DFT results

LaGa$_2$ (P6/mmm, no. 191)
functional: isotropic Eliashberg theory in r²SCAN
superconducting temperature by isotropic Eliashberg theory in r2SCAN: 2.6 K

La$_2$NiO$_3$(OH)F (Ama2, no. 40)
functional: r²SCAN+U
magnetic moment: 0.00 μB per atom

Sr$_2$NiFe$_2$N$_3$ (C2/c, no. 15)
functional: DFT-PBE
formation energy: -0.55 eV per atom

rock-salt TlBr (Fm-3m)
functional: DFT-HSE06
calculated least direct gap: 2.69 eV
experimental value: TlBr (CsCl structure, Pm-3m): smallest direct gap = 3.02 eV (4.2 K, X6+ to X6-)

FeCrRh$_2$O$_6$ (R3, no. 146), start: r²SCAN
functional: spin-polarised G0W0@r²SCAN (with PBEsol+U's spin-orbit coupling added)
band gap by G0W0 from r2SCAN with spin-orbit coupling: 1.62 eV
splitting of the conduction edge between the spins by G0W0 from r2SCAN with spin-orbit coupling: 0.85 eV
margin from the conduction edge up to the lowest empty d level by G0W0 from r2SCAN with spin-orbit coupling: 0.00 eV

SnCl$_2$ (I-4, no. 82)
functional: r²SCAN+rVV10
formation energy: -1.14 eV per atom
experimental value: SnCl2 (phase not stated): formation enthalpy = -325.1 kJ/mol (298 K, marked uncertain)

CuVF$_7$ (C2/m, no. 12)
functional: r²SCAN+U
formation energy: -2.37 eV per atom

Rb$_2$PdC$_2$ (P-3m1, no. 164)
functional: DFT-r2SCAN
density: 3.78 g/cm³
energy above competing phases: -14 meV/atom
cohesive energy: 4.21 eV/atom